{"formula": "B₅CSc₂Ti₂", "sg": "Cmcm", "xc": "r2SCAN", "average volume per atom [Å³ per atom]": 10.3}
{"formula": "AuCl₂Li", "sg": "P6₃/mmc", "xc": "r2SCAN+D4", "average volume per atom [Å³ per atom]": 20.9}